Calculated properties

optPBE-vdW run on SnBa3O in Imma finished: calculated bandgap energy = 0.00 eV
rMS-RPBEl run on HfZrTi2As2 in I4mm, at 10 GPa finished: calculated bandgap energy = 0.00 eV
DFT-HSE06 run on Ti3Mo in P4/nmm finished: calculated bandgap energy = 0.00 eV
HISS+SOC run on RbO2Cl in Cmcm finished: calculated bandgap energy = 5.17 eV
DFT-PBEsol run on AlGaIn2O6 in P-6m2, biaxial ε_∥ = +1.6%, (0001) plane finished: calculated bandgap energy = 1.66 eV
vdW-DF-C09 run on ordered NbTe0.5Se1.5 in P3m1 finished: calculated bandgap energy = 0.00 eV
DFT-r2SCAN run on SnCuF6 in P-1, [010] axis strained by -4.5%, remaining dimensions unchanged finished: calculated bandgap energy = 0.99 eV
PBEsol+SOC run on ZrTiPbO2 in Cmcm finished: calculated bandgap energy = 0.00 eV
SCAN0 run on Nb2SrBa3O9 in P-3m1, (10-10) biaxial strain, ε_∥ = -4.5%, ε_⊥ = 0 finished: calculated bandgap energy = 5.60 eV
DSH+SOC run on ordered Hf0.5Zr0.5O2 in Pc, biaxial ε_∥ = -0.5%, (001) plane finished: calculated bandgap energy = 6.64 eV
M11-L run on beta-mercuric iodide, at p = 2 GPa finished: calculated bandgap energy = 2.54 eV [expt.: HgI2 (β, Cmc21) at ambient pressure: band gap 2.39 eV]
HSE12s run on CoIr3 in Pm-3m, keeping the Ir3Rh lattice finished: calculated bandgap energy = 0.00 eV
DFT-HSE06 run on Zn2BeS3 in P3m1 finished: calculated bandgap energy = 4.02 eV
ωB97X run on Sn2ZnBeAs4 in I-42m (remark: doubtful: the k-points may have missed a band edge, or a crossing of bands) finished: calculated bandgap energy = 4.87 eV
DFT-HSE06 run on Tl2BaTe4 in Cccm finished: calculated bandgap energy = 0.68 eV
PBE0-1/3 run on tetragonal silicon disulfide in I-42d finished: calculated bandgap energy = 5.51 eV
AM05 run on Cu2SrTe2 in P-3m1 finished: calculated bandgap energy = 0.81 eV
DFT-HSE06 run on rock-salt CaSe in Fm-3m finished: calculated bandgap energy = 3.01 eV [expt.: band gap 3.85 eV (NaCl structure, 2 K, indirect, X-Gamma)]
DFT-HSE06 run on LiNaCs2Te2 in P-4m2 finished: calculated bandgap energy = 3.09 eV
DFT-HSE06 run on Ti2CGe MAX phase finished: calculated bandgap energy = 0.00 eV [expt.: band gap 0 eV (a metal, no gap)]
DD-RSH-CAM+SOC run on ScAsO3 in R3m, keeping the YAsO3 lattice finished: calculated bandgap energy = 6.61 eV
DFT-HSE06 run on Y2GeO5 in Cmc21, on the lattice of Bi2GeO5 finished: calculated bandgap energy = 4.35 eV
DFT-HSE06 run on ZnSrBaTeO6 in Cm finished: calculated bandgap energy = 2.96 eV
DD-RSH-CAM run on Zn6S5Te in Cm, uniaxial strain ∥ [010]: +1% finished: calculated bandgap energy = 2.31 eV
DD-RSH-CAM run on SrLiSb in P63/mmc finished: calculated bandgap energy = 1.32 eV
TPSSh run on YAcRb2Se4 in P2/m finished: calculated bandgap energy = 2.87 eV
DFT (LDA) run on HgCu2SiSe2Te2 in C2 finished: calculated bandgap energy = 0.00 eV
rVV10 run on HPbSeCl in C2/m, biaxial ε_∥ = -1.5%, (001) plane finished: calculated bandgap energy = 1.67 eV
DFT-HSE06 run on LiRuF6 in R-3 finished: calculated bandgap energy = 3.60 eV
DFT-HSE06 run on Al4NSb3 in I-42m finished: calculated bandgap energy = 0.57 eV
MS2 run on NbRh in Pm-3m finished: calculated bandgap energy = 0.00 eV [expt.: NbRh (phase not stated): band gap 0 eV (a metal, no gap)]
HSEsol run on TaHfNbC3 in Imm2, keeping the VHfTaC3 lattice finished: calculated bandgap energy = 0.00 eV